Q: What does r2SCAN meta-GGA give for UTc₂ intermetallic [Cmcm, #63]?
A: The net moment is 0.56 μB/atom.

Q: What does r2SCAN+rVV10 give for Tl2Hg3Se4 [Pnna]?
A: The net moment is 0.00 μB/atom.